1. B3 AlAs: r²SCANh transverse optical phonon frequency at the Γ point 361 cm⁻¹ [experiment: zone-centre TO phonon 361 cm⁻¹]
2. chalcopyrite ZnGeP$_{2}$: revPBE+D3 (remark: the highest polar mode's) transverse optical phonon frequency at the Γ point 405 cm⁻¹
3. Ca(OH)2 (P-3m1): DFT (PBE) (remark: the highest polar mode's) transverse optical phonon frequency at the Γ point 3703 cm⁻¹
4. rock-salt RbBr (Fm-3m): optB86b-vdW transverse optical phonon frequency at the Γ point 92.9 cm⁻¹ [experiment: zone-centre TO phonon 87.6 cm⁻¹ (single crystal)]
5. vacancy-ordered double perovskite SnCs$_{2}$I$_{6}$: RPBE (remark: the highest polar mode's) transverse optical phonon frequency at the Γ point 143 cm⁻¹
6. 2H-WSe$_{2}$ (P6$_{3}$/mmc): r²SCANh (remark: the highest polar mode's) transverse optical phonon frequency at the Γ point 314 cm⁻¹
7. K2CrO4 (Pnma): DFT (PBEsol) (remark: the highest polar mode's) transverse optical phonon frequency at the Γ point 958 cm⁻¹
8. perovskite CoKF$_{3}$: RPBE (remark: the highest polar mode's) transverse optical phonon frequency at the Γ point 199 cm⁻¹
9. Ag2WO4 (Pnn2): HSE06+D3 (remark: the highest polar mode's) transverse optical phonon frequency at the Γ point 929 cm⁻¹
10. B2 TlBr: r²SCAN0 transverse optical phonon frequency at the Γ point 32.2 cm⁻¹ [experiment: zone-centre TO phonon 43 cm⁻¹ (table mostly at 300 K)]
11. normal spinel Al$_{2}$MgO$_{4}$: DFT (PBEsol) (remark: the highest polar mode's) transverse optical phonon frequency at the Γ point 660 cm⁻¹
12. B1 KI: r2SCAN meta-GGA transverse optical phonon frequency at the Γ point 101 cm⁻¹ [experiment: zone-centre TO phonon 101 cm⁻¹ (rock-salt, single crystal, from assignment of second-order Raman spectra)]
13. yttrium aluminum garnet (Al$_{5}$Y$_{3}$O$_{12}$): revPBE (remark: the highest polar mode's) transverse optical phonon frequency at the Γ point 743 cm⁻¹
14. orthorhombic PdSe$_{2}$ (Pbca): revPBE (remark: it relaxed far from the starting structure; the highest polar mode's) transverse optical phonon frequency at the Γ point 240 cm⁻¹
15. rock-salt EuS: DFT (PBEsol) transverse optical phonon frequency at the Γ point 221 cm⁻¹ [experiment: zone-centre TO phonon 178.4 cm⁻¹ (cubic, IR measurement)]
16. B1 PbSe: r²SCAN+rVV10 transverse optical phonon frequency at the Γ point 44.1 cm⁻¹ [experiment: zone-centre TO phonon 44 cm⁻¹ (300 K)]